First-principles data

Formula & Space group & System & lab value & Theory & Remark & Result \\
\hline
In2GaAs3(100) surface & I-4m2 & d_slab = 8.3 Å & - & PBEsol+D3 & doubtful: it includes the strain energy of another functional's geometry & surface energy 0.74 J/m² \\
TiGeO4 & I41/a & (001) surface, 5.1 Å film & - & DFT-LDA & - & ionization potential 7.61 eV \\
LiCaMg2 & P4/mmm & - & - & PET-MAD-S 1.6 (machine-learned potential) & - & volume 25.9 Å³ per atom \\
SnGe2O6 & C2 & - & - & SevenNet-l3i5+D3(BJ) (machine-learned potential) & - & transverse speed of sound in a polycrystal 1.825 km/s; elastic Debye temperature 247.8 K \\
wurtzite AlAs & P63mc & neutral Al interstitial, 36-atom cell, Al-rich & - & PBE+D4 & doubtful: it includes the strain energy of another functional's geometry & formation energy 2.99 eV \\
ScGe(010) surface & Cmcm & d_slab = 15.2 Å & - & DFT (PBE) & - & mean distance to the nearest neighbour 2.732 Å; distance between the film's outermost nuclei 12.62 Å; shortest distance between two atoms 2.628 Å \\
Ti3Co3GeSi2 & P-62m & - & - & DFT (PBEsol) & - & density of states within about 0.4 eV of the Fermi level 0.722 states/eV per atom \\
Ba2SnO4 & - & (001)-oriented slab, ≈13 Å thick, Ba → Pb substitution at the outermost Ba sites & - & DFT (PBE) & - & electron affinity 2.74 eV \\
cubic antiperovskite Ca3NP & - & - & - & MACE-MPA-0 (machine-learned potential) & - & shear modulus (Hill average) 47.96 GPa; Young's modulus (Hill average) 116.9 GPa; elastic constant C11 134.0 GPa; elastic constant C12 36.80 GPa; elastic constant C44 47.53 GPa; Poisson's ratio (Hill average) 0.218 \\
NiAl3 & Cmmm & - & - & DFT-LDA & - & density of states within about 0.4 eV of the Fermi level 0.425 states/eV per atom \\
ordered Ge0.25Si0.75(11-20) surface & R3m & 5.9 Å slab, dangling bonds saturated with H & - & PET-OMat-S (machine-learned potential) & - & surface energy relative to the bulk and H2 molecules 0.108 J/m² \\
Ce2ZrS6 & P-3m1 & La substituting for Ce, 1 in 8 & - & DFT (r2SCAN) & - & substitution energy 0.15 eV \\
SrGa2Al2(010) surface & Imm2 & d_slab = 6.7 Å & - & PET-OMAD-S (machine-learned potential) & - & surface energy 0.75 J/m² \\
ZrTi2N3 & I4/mmm & (110) surface, 8.8 Å film & - & MACE-MPA-0 (machine-learned potential) & - & surface energy 1.26 J/m² \\
Ag3Zn & C2/m & - & - & PET-OMat-S (machine-learned potential) & - & lowest optical phonon at the zone centre (negative if imaginary) 50.38 cm⁻¹ \\
β-MgCl2 & P-3m1 & neutral lithium at an interstitial site, 27-atom supercell at +1% equibiaxial strain parallel to (0001), Mg-rich growth conditions & - & MACE-MPA-0+D3(BJ) (machine-learned potential) & - & formation energy -1.08 eV \\
C11b WSi2(001) surface & - & d_slab = 11.8 Å & WSi2 (hexagonal, P6222): band gap 0.4 eV (film, from temperature dependence of resistivity, resistivity versus temperature) & DFT (r2SCAN) & - & calculated band gap 0.00 eV \\
ordered In0.2Ga0.8As & Imm2 & - & - & DFT-LDA & - & volume 23.2 Å³ per atom \\
SnSi2Ge3(11-20) surface & P3m1 & 8.1 Å slab, dangling bonds saturated with H & - & MACE-MPA-0 (machine-learned potential) & - & surface energy relative to the bulk and H2 molecules 0.169 J/m² \\
Zn2PI & R3m & - & - & PBE+D3(BJ) & without LO-TO splitting & highest zone-center phonon frequency 353 cm⁻¹ \\
La2GaAlO6 & R-3 & Ba substituting for La, 1 in 6 & - & DFT (PBE) & - & lattice constant a 5.530 Å; lattice constant c 13.41 Å; mean distance from the doped site to its 3 nearest neighbours 2.663 Å; change in volume per atom 1.512 % \\
trigonal Se & P3221 & - & band gap 1.74 eV (hexagonal, 300 K, direct) & hybrid DFT (HSE06) & - & calculated widest gap near the Fermi level 1.151 eV; calculated gap between filled and empty levels 1.151 eV \\
SrCaSTe & R3m & (11-20) surface, 6.6 Å film & - & PW91 & - & electron affinity 2.30 eV \\
NaScSi2O6 & C2/c & - & - & DFT (PBEsol) & - & formation energy -2.99 eV per atom \\